Simulation summary

VASP (PBEsol, Makov-Payne) run on threefold-coordinated N adjacent to Sn and Nb in HfO2 at Δμ(O) = −3 eV (remark: Fermi level 2 eV below the conduction edge) finished: defect formation energy = 0.00168 eV